Calculated properties

We ran r²SCAN with a full core hole on an O atom (neighbours Ga at 1.81 Å (which has 4 O), In at 2.09 Å (5 O), In at 2.15 Å (5 O), Zn at 2.37 Å (5 O)) in reduced-density amorphous InGaZnO4 (ρ = 5.53 g cm⁻³) (pristine, quenched model 8, 1 eV broadening, energies calibrated against the measured ZnO peak) (remark: such values missed their lab check; a learned potential made the glass) and found that its oxygen K-edge photoabsorption onset (defined by σ reaching 0.25 Mb) is 532.34 eV, its center of mass of the O K-edge XAS spectrum between 528 and 548 eV is 538.74 eV, its O K-edge NEXAFS peak position (1st of 2) is 533.7 eV and its O K-edge XAS peak position (peak 2 of 2) is 536.4 eV. We ran r²SCAN with half a core hole on an O atom (neighbours Ga at 1.85 Å (which has 5 O), In at 2.08 Å (5 O), In at 2.11 Å (5 O)) in amorphous indium gallium zinc oxide with an atomic ratio of In:Ga:Zn = 10:1:1 (pristine, quenched model 7, 1 eV broadening, energies calibrated against the measured ZnO peak) (remark: such values missed their lab check; a learned potential made the glass) and found that its oxygen K-edge photoabsorption onset (defined by σ reaching 0.25 Mb) is 531.85 eV, its center of mass of the O K-edge XAS spectrum between 528 and 548 eV is 538.82 eV, its O K-edge NEXAFS peak position (1st of 2) is 534.6 eV and its O K-edge XAS peak position (peak 2 of 2) is 537.3 eV. When an O atom (neighbours In at 2.16 Å (which has 6 O), In at 2.16 Å (5 O), In at 2.18 Å (5 O), In at 2.24 Å (6 O)) in amorphous In-Ga-Zn oxide (In:Ga:Zn = 3:2:1) (defect-free, quenched sample 7, 1 eV broadening, energy scale calibrated to ZnO's measured peak) is calculated with LAK with a full core hole on r²SCAN geometries (remark: such values missed their lab check; a learned potential made the glass), the oxygen K-edge photoabsorption onset (defined by σ reaching 0.25 Mb) is 531.88 eV, the center of mass of the O K-edge XAS spectrum between 528 and 548 eV is 537.88 eV, the O K-edge NEXAFS peak position (1st of 2) is 533.5 eV and the O K-edge XAS peak position (peak 2 of 2) is 537.4 eV. We ran r²SCAN with half a core hole on an O atom (neighbours Zn at 1.94 Å (which has 4 O), Zn at 1.98 Å (4 O), Zn at 2.00 Å (4 O), In at 2.16 Å (6 O)) in amorphous In-Zn oxide (In:Zn = 1:2) (defect-free, quenched sample 3, 1 eV broadening, energy scale calibrated to ZnO's measured peak) (remark: such values missed their lab check; a learned potential made the glass) and found that its oxygen K-edge photoabsorption onset (defined by σ reaching 0.25 Mb) is 532.09 eV, its center of mass of the O K-edge XAS spectrum between 528 and 548 eV is 538.90 eV, its O K-edge NEXAFS peak position (1st of 3) is 534.2 eV, its O K-edge XAS peak position (peak 2 of 3) is 537.3 eV and its energy of the 3rd of 3 peaks in the O K-edge XAS spectrum is 547.0 eV. When the mean spectrum of 8 random O atoms in a-Ga-Zn-O (cation ratio Ga:Zn = 5:1) (pristine, quenched model 8, 1 eV broadening, energies calibrated against the measured ZnO peak) is calculated with LAK with a full core hole on r²SCAN geometries (remark: such values missed their lab check; a learned potential made the glass), the oxygen K-edge photoabsorption onset (defined by σ reaching 0.25 Mb) is 532.74 eV, the center of mass of the O K-edge XAS spectrum between 528 and 548 eV is 538.77 eV and the position of the only O K-edge absorption peak is 534.9 eV. When a random O atom in amorphous In-Ga oxide (In:Ga = 2:1) (defect-free) is calculated with LAK with a full core hole on r²SCAN geometries (remark: such values missed their lab check; a learned potential made the glass), the site-averaged O K-edge XANES onset energy (64 sites, 0.25 Mb cross-section criterion, 1 eV broadening, energy scale aligned with the measured ZnO peak) is 531.90 eV, the lowest O K-edge XAS onset energy among 64 sites (at a cross section of 0.25 Mb, broadened by 1 eV, aligned to the experimental ZnO peak) is 530.40 eV, the maximum O K-edge absorption onset over 64 sites (cross-section threshold 0.25 Mb, 1 eV broadening, calibrated to the measured ZnO peak) is 532.91 eV, the 1σ dispersion in the onset position of the oxygen K absorption edge over 64 sites is 0.50 eV, the O K-edge XANES onset at 0.25 Mb (mean of the 10 sites with 2 In and 1 Ga nearest neighbours, broadened by 1 eV, energy scale aligned to the measured ZnO peak) is 531.76 eV and the O K-edge XANES onset at 0.25 Mb (mean of the 10 sites with 2 In and 2 Ga nearest neighbours, broadened by 1 eV, energy scale aligned to the measured ZnO peak) is 532.43 eV. We ran LAK with a full core hole on r²SCAN geometries on an O atom (neighbours Ga at 1.89 Å (which has 4 O), Ga at 1.90 Å (4 O), Zn at 2.07 Å (4 O)) in a-Ga-Zn-O (cation ratio Ga:Zn = 1:2) (pristine, quenched model 7, 1 eV broadening, energies calibrated against the measured ZnO peak) (remark: such values missed their lab check; a learned potential made the glass) and found that its oxygen K-edge photoabsorption onset (defined by σ reaching 0.25 Mb) is 532.46 eV, its center of mass of the O K-edge XAS spectrum between 528 and 548 eV is 538.46 eV, its O K-edge NEXAFS peak position (1st of 4) is 534.2 eV, its O K-edge XAS peak position (peak 2 of 4) is 536.8 eV, its energy of the 3rd of 4 peaks in the O K-edge XAS spectrum is 539.5 eV and its energy of the 4th of 4 peaks in the oxygen K-edge X-ray absorption spectrum is 546.8 eV. We ran LAK with a full core hole on r²SCAN geometries on an O atom (of a hydroxyl; neighbours Ga at 1.90 Å (which has 4 O), In at 2.27 Å (6 O), In at 2.35 Å (6 O); H at 0.972 Å; 0.97 Å from the defect) at interstitial H (charge +1; as a hydroxyl; nearest metals Ga at 2.3 Å, In at 2.6 Å, Ga at 2.7 Å, In at 2.9 Å and In at 2.9 Å) in a-In-Ga-O (cation ratio In:Ga = 1:5) (1 eV line broadening, absolute energy scale set by the measured peak of ZnO) (remark: such values missed their lab check; a learned potential made the glass) and found that its oxygen K-edge photoabsorption onset (defined by σ reaching 0.25 Mb) is 534.05 eV, its center of mass of the O K-edge XAS spectrum between 528 and 548 eV is 539.57 eV, its O K-edge NEXAFS peak position (1st of 3) is 535.6 eV, its O K-edge XAS peak position (peak 2 of 3) is 541.3 eV and its energy of the 3rd of 3 peaks in the O K-edge XAS spectrum is 546.0 eV. When an O atom (of a hydroxyl; neighbours Ga at 1.90 Å (which has 5 O), In at 2.08 Å (5 O); H at 0.966 Å; 0.97 Å from the defect) at interstitial H (charge +1; as a hydroxyl; nearest metals In at 2.5 Å, Ga at 2.5 Å, Ga at 2.7 Å, Ga at 3.1 Å and Ga at 3.1 Å) in a-In-Ga-O (cation ratio In:Ga = 1:1) (1 eV line broadening, absolute energy scale set by the measured peak of ZnO) is calculated with r²SCAN with half a core hole (remark: such values missed their lab check; a learned potential made the glass; includes a lasting rearrangement of the glass), the oxygen K-edge photoabsorption onset (defined by σ reaching 0.25 Mb) is 534.25 eV, the center of mass of the O K-edge XAS spectrum between 528 and 548 eV is 540.23 eV, the O K-edge NEXAFS peak position (1st of 3) is 536.8 eV, the O K-edge XAS peak position (peak 2 of 3) is 538.4 eV and the energy of the 3rd of 3 peaks in the O K-edge XAS spectrum is 547.3 eV. We ran r²SCAN with a full core hole on an O atom (neighbours Ga at 1.88 Å (which has 5 O), Ga at 1.89 Å (4 O), In at 2.09 Å (6 O), Zn at 2.27 Å (5 O)) in amorphous In-Ga-Zn oxide (In:Ga:Zn = 2:3:1) (defect-free, quenched sample 8, 1 eV broadening, energy scale calibrated to ZnO's measured peak) (remark: such values missed their lab check; a learned potential made the glass) and found that its oxygen K-edge photoabsorption onset (defined by σ reaching 0.25 Mb) is 532.50 eV, its center of mass of the O K-edge XAS spectrum between 528 and 548 eV is 538.97 eV, its O K-edge NEXAFS peak position (1st of 3) is 534.8 eV, its O K-edge XAS peak position (peak 2 of 3) is 539.0 eV and its energy of the 3rd of 3 peaks in the O K-edge XAS spectrum is 543.9 eV. When an O atom (neighbours Ga at 1.81 Å (which has 4 O), Zn at 1.91 Å (4 O), Zn at 1.94 Å (4 O)) in a-Ga-Zn-O (cation ratio Ga:Zn = 2:1) (pristine, quenched model 1, 1 eV broadening, energies calibrated against the measured ZnO peak) is calculated with r²SCAN with half a core hole (remark: such values missed their lab check; a learned potential made the glass), the oxygen K-edge photoabsorption onset (defined by σ reaching 0.25 Mb) is 532.42 eV, the center of mass of the O K-edge XAS spectrum between 528 and 548 eV is 539.14 eV, the O K-edge NEXAFS peak position (1st of 2) is 536.8 eV and the O K-edge XAS peak position (peak 2 of 2) is 545.5 eV. We ran r²SCAN with a full core hole on an O atom (neighbours In at 2.10 Å (which has 5 O), In at 2.11 Å (3 O), In at 2.29 Å (6 O); 2.41 Å from the defect) at an O vacancy (charge 0; the missing O was bonded to 4 In; nearest metals In at 1.7 Å, In at 2.4 Å, In at 2.5 Å, In at 2.8 Å and Zn at 3.7 Å) in a-In-Zn-O (cation ratio In:Zn = 2:1) (1 eV line broadening, absolute energy scale set by the measured peak of ZnO) (remark: such values missed their lab check; a learned potential made the glass; includes a lasting rearrangement of the glass) and found that its oxygen K-edge photoabsorption onset (defined by σ reaching 0.25 Mb) is 530.00 eV, its center of mass of the O K-edge XAS spectrum between 528 and 548 eV is 537.86 eV, its O K-edge NEXAFS peak position (1st of 4) is 530.5 eV, its O K-edge XAS peak position (peak 2 of 4) is 532.5 eV, its energy of the 3rd of 4 peaks in the O K-edge XAS spectrum is 535.6 eV and its energy of the 4th of 4 peaks in the oxygen K-edge X-ray absorption spectrum is 543.3 eV. When an O atom (neighbours In at 2.13 Å (which has 6 O), In at 2.15 Å (6 O), In at 2.21 Å (6 O), In at 2.46 Å (6 O)) in a-In2O3 (pristine, quenched model 7, 1 eV broadening, energies calibrated against the measured ZnO peak) is calculated with r²SCAN with a full core hole (remark: such values missed their lab check; a learned potential made the glass), the oxygen K-edge photoabsorption onset (defined by σ reaching 0.25 Mb) is 531.67 eV, the center of mass of the O K-edge XAS spectrum between 528 and 548 eV is 538.13 eV, the O K-edge NEXAFS peak position (1st of 3) is 533.4 eV, the O K-edge XAS peak position (peak 2 of 3) is 538.6 eV and the energy of the 3rd of 3 peaks in the O K-edge XAS spectrum is 543.8 eV. When an O atom (neighbours Ga at 1.82 Å (which has 4 O), Ga at 1.96 Å (3 O), In at 2.10 Å (5 O); 2.35 Å from the defect) at an O vacancy (charge 0; the missing O was bonded to 1 In and 2 Ga; nearest metals Ga at 1.5 Å, In at 1.9 Å, Ga at 2.4 Å, In at 3.2 Å and Ga at 3.6 Å) in a-In-Ga-O (cation ratio In:Ga = 1:2) (1 eV line broadening, absolute energy scale set by the measured peak of ZnO) is calculated with r²SCAN with a full core hole (remark: such values missed their lab check; a learned potential made the glass), the oxygen K-edge photoabsorption onset (defined by σ reaching 0.25 Mb) is 531.83 eV, the center of mass of the O K-edge XAS spectrum between 528 and 548 eV is 538.51 eV, the O K-edge NEXAFS peak position (1st of 2) is 533.6 eV and the O K-edge XAS peak position (peak 2 of 2) is 537.5 eV. When an O atom (of a hydroxyl; neighbours Ga at 1.88 Å (which has 4 O), In at 2.14 Å (5 O); H at 1.007 Å; 1.01 Å from the defect) at interstitial H (charge +1; as a hydroxyl; nearest metals Ga at 2.4 Å, In at 2.7 Å, In at 2.7 Å, Ga at 3.0 Å and Zn at 3.3 Å) in amorphous indium gallium zinc oxide with an atomic ratio of In:Ga:Zn = 1:3:2 (1 eV line broadening, absolute energy scale set by the measured peak of ZnO) is calculated with LAK with a full core hole on r²SCAN geometries (remark: such values missed their lab check; a learned potential made the glass), the oxygen K-edge photoabsorption onset (defined by σ reaching 0.25 Mb) is 533.48 eV, the center of mass of the O K-edge XAS spectrum between 528 and 548 eV is 539.73 eV, the O K-edge NEXAFS peak position (1st of 3) is 534.5 eV, the O K-edge XAS peak position (peak 2 of 3) is 537.6 eV and the energy of the 3rd of 3 peaks in the O K-edge XAS spectrum is 539.6 eV. We ran r²SCAN with half a core hole on an O atom (neighbours Ga at 1.82 Å (which has 4 O), Zn at 2.00 Å (4 O), In at 2.16 Å (5 O), In at 2.40 Å (6 O)) in amorphous indium gallium zinc oxide with an atomic ratio of In:Ga:Zn = 2:1:2 (pristine, quenched model 7, 1 eV broadening, energies calibrated against the measured ZnO peak) (remark: such values missed their lab check; a learned potential made the glass) and found that its oxygen K-edge photoabsorption onset (defined by σ reaching 0.25 Mb) is 532.00 eV, its center of mass of the O K-edge XAS spectrum between 528 and 548 eV is 538.88 eV, its O K-edge NEXAFS peak position (1st of 2) is 535.1 eV and its O K-edge XAS peak position (peak 2 of 2) is 538.5 eV.